a-SiO<sub>2</sub> with 4.1 OH/nm², etch step (*O)3Si(OH) + COF2(g) → (*O)3SiF + COF(OH)(g) (COF2 replacing OH), starting geometry around one Si atom: Si-O bonds of 1.59, 1.61, 1.64 and 1.65 Å, in a cell of 1.45 nm²; transition-state theory on HSE06-D3(BJ)//r²SCAN+rVV10 (remark: r2SCAN+rVV10 missed its lab check on barriers; one patch of a glass that a learned potential made; one site of one small amorphous model; the surface is metastable, as it has a lower form); log10 of the rate in s⁻¹ at which a free site reacts over the barrier with the gas at 1 Torr, 25 °C -17.7; log10 of the rate in s⁻¹ at which a free site reacts over the barrier with the gas at 1 Torr, 250 °C -10.1; log10 of the rate in s⁻¹ at which a free site reacts over the barrier with the gas at 1 Torr, 600 °C -5.8; base-10 logarithm of the forward rate constant in s⁻¹ at 25 °C, with the adsorbed state as the initial state -12.9; base-10 logarithm of the forward rate constant in s⁻¹ at 250 °C, with the adsorbed state as the initial state -2.6; base-10 logarithm of the forward rate constant in s⁻¹ at 600 °C, with the adsorbed state as the initial state 2.8
MoNCl<sub>4</sub>* → MoCl<sub>4</sub>* + N* on the Mo/N-terminated β-Mo<sub>2</sub>N(001) surface; r²SCAN+rVV10//rev-vdW-DF2 (remark: the same calculation in rev-vdW-DF2 missed its lab check; may include the slab's own magnetism; the program warned about an electronic state; a much lower path may exist); activation barrier relative to the adsorbed reactant 1.30 eV